Simulation summary

Within RPBE ΔSCF on r²SCAN+rVV10 geometries, a B atom (bonded to O and 3 Ir of the surface) of reacted BH3 (split into B (on Ir and O), 2 × H (on Ir) and OH (with O from the slab, with no bond to the surface)) on Ir(111)-(2×2) with 0.25 ML of O in fcc sites (adsorbate coverage of 0.98 per nm²) (remark: its lab check passed, but had no case like this; other products may be lower) is found to have a B 1s core-electron binding energy (CEBE) from E<sub>F</sub> on a scale anchored to one measured line of 190.07 eV.

A B atom (in B2H6; bonded to 4 H) of reacted B2H6 (rearranged) on clean Ge(100)-p(2×2) surface with asymmetric dimers (adsorbate coverage of 0.78 per nm²) was studied in r²SCAN ΔSCF on r²SCAN+rVV10 geometries (remark: its lab check passed, but had no case like this; other products may be lower), where its B 1s core-level binding energy (CLBE, from the surface's pre-adsorption vacuum level, aligned to one measured peak) equals 193.68 eV.